Simulation summary

When a complex of one oxygen vacancy and 2 fluorine atoms near the interface of HfO2 on GaN(0001) (HfO2/GaN interface #1 (Ga-polar, (0001)), 0.8 Å on the amorphous HfO2 side) is calculated with r2SCAN meta-GGA (remark: one site in one model; includes a wider rearrangement of the stack; not checked against measurements), the binding energy (positive if bound) relative to 2 free F atoms (charge 0 before and after) is 11.12 eV and the binding energy (positive if bound) relative to 2 free F atoms (Fermi level at the CBM of GaN) is 11.12 eV.
When V_O–2F complex near the interface of a-ZrO2 on a-Al2O3 (z = 0.1 Å into amorphous Al2O3, with z = 0 at interface 1) is calculated with HSE06 hybrid DFT (remark: one site in one model; the defect moves or rebonds away from this site; a lower structure may be missing; a nearby site is lower; a lower state of another sort isn't counted; includes a wider rearrangement of the stack; its depth differs with its charge; not checked against measurements), the binding energy (positive if bound) relative to 2 free F atoms (charge +2 before and after) is 4.05 eV and the binding energy (positive if bound) relative to 2 free F atoms (Fermi level at the VBM of amorphous ZrO2) is 4.05 eV.
We ran HISS on an O vacancy with added 2 F near the interface of SiO2 on the polar faces of GaN (1.4 Å into the amorphous SiO2 from interface 2, the N face, (000-1), of GaN against SiO2) (remark: one site in one model; not checked against measurements) and found that its binding energy (positive if bound) relative to 2 free F atoms (charge 0 before and after) is 9.80 eV and its binding energy (positive if bound) relative to 2 free F atoms (Fermi level at the CBM of GaN) is 9.80 eV.
When the V_O + 2F defect close to the orthorhombic Hf0.5Zr0.5O2(100)/amorphous Al2O3 interface (z = 0.7 Å into amorphous Al2O3, with z = 0 at interface 1) is calculated with r2SCAN meta-GGA (remark: one site in one model; not checked against measurements), the binding energy (positive if bound) relative to 2 free F atoms (charge +1 before and after) is 9.39 eV, the binding energy (positive if bound) relative to 2 free F atoms (charge 0 before and after) is 12.84 eV and the binding energy (positive if bound) relative to 2 free F atoms (Fermi level at the CBM of orthorhombic Hf0.5Zr0.5O2) is 12.84 eV.